DFT results

AlTi4S8 (R-3m)
functional: r²SCAN
⟨V_Bader⟩(Al): 5.1 Å3
⟨V_Bader⟩(Ti): 9.1 Å3
⟨V_Bader⟩(S): 24.7 Å3

Y2Pt9Ge (P4/mmm)
functional: r²SCAN
⟨V_Bader⟩(Y): 12.1 Å3
⟨V_Bader⟩(Pt): 18.0 Å3
⟨V_Bader⟩(Ge): 12.0 Å3

Fe4Rh5 (I4/mmm)
functional: r²SCAN
⟨V_Bader⟩(Fe): 11.2 Å3
⟨V_Bader⟩(Rh): 15.1 Å3

PbMgFe2O6 (R3)
functional: r2SCAN+U
⟨V_Bader⟩(Pb): 13.8 Å3
⟨V_Bader⟩(Mg): 4.8 Å3
⟨V_Bader⟩(Fe): 7.8 Å3
⟨V_Bader⟩(O): 12.8 Å3